Calculations on a free-standing (011) slab of polar orthorhombic (Pca21) HfO<sub>2</sub> with 8 cation layers (bulk P along [001], H<sub>2</sub>O surface density of 5 per 37 Å² on each of the two faces) with r2SCAN+rVV10 (remark: this method missed its lab check; includes the effect of the field from its faces' net charge; rough, as the bare film leaves this phase) yield an average adsorption energy E<sub>ads</sub> per H<sub>2</sub>O molecule, referenced to the clean slab (negative if favourable) of -1.120 eV.

With r2SCAN on r2SCAN+rVV10 geometries, we obtain for 2H-MoSe2 (P63/mmc) with Nb on 2% of the Mo sites (3.2×10²⁰ cm⁻³) (bulk layered crystal, periodic array of neutral dopants, at the undoped r2SCAN+rVV10 lattice, no spin-orbit coupling) (remark: not checked against measurements) a valence-band shift ΔE<sub>v</sub> relative to the undoped crystal, aligned at the host cores of 0.037 eV, a retained spectral weight at the valence band maximum (VBM) of 97 %, a Nb contribution to the valence band maximum of 2.1 %, a CBM shift upon doping, with host-core alignment of 0.017 eV, an unfolded weight at the conduction band edge E<sub>c</sub> of 99 % and a fraction of the conduction band edge state on niobium of 0.3 %.

Calculations on BCl<sub>3</sub> adsorbed on an amorphous Al<sub>2</sub>O<sub>3</sub> surface carrying 7.2 F per nm² (non-dissociative adsorption, θ = 0.90 nm⁻²) with r2SCAN+rVV10 (remark: partly dissociated, with a bond stretched by over 18%; one small patch, and a learned potential made the glass; the surface is metastable, as it has a lower form; at best metastable, as a reacted form is lower in r2SCAN+rVV10; a bond of the surface opens) yield a surface distortion energy of 2.04 eV, an adsorbate preparation energy of 1.98 eV, an interaction energy of the deformed adsorbate and surface of -5.55 eV, a nonlocal vdW term of the adsorption energy of -0.21 eV, a ΔZPVE upon adsorption of 0.03 eV and a highest harmonic wavenumber of the adsorbate of 1107 cm^-1.

With r2SCAN molecular dynamics, we obtain for one impact of a neutral 25 eV Ar atom on single-layer MoS<sub>2</sub> (incident along the normal, aimed at a point 0.1 Å from the highest Mo atom, on a line that passes 1.77 Å from S at the top and 1.80 Å from S at the top, slab at 0 K, depths below the host's highest atom, negative above it) (remark: one trajectory, not a mean) a depth coordinate of the projectile at time 48.4 fs of -0.27 angstrom, a depth coordinate of the projectile at time 66.3 fs of -0.92 angstrom, a depth coordinate of the projectile at time 81.7 fs of -1.57 angstrom, a depth coordinate of the projectile at time 96.1 fs of -2.22 angstrom, a depth coordinate of the projectile at time 110 fs of -2.87 angstrom and a depth coordinate of the projectile at time 123.7 fs of -3.52 angstrom.